DFT results

When O on Ru(0001) exposed to 1.5 L O2 at 200 K is calculated with kinetic Monte Carlo on r2SCAN (VASP), the O adatom coverage is 0.06 ML.
When O on Os(0001) exposed to 1000 L O2 at 250 K is calculated with kinetic Monte Carlo on the mean of r2SCAN and BEEF-vdW, the O adatom coverage is 0.69 ML.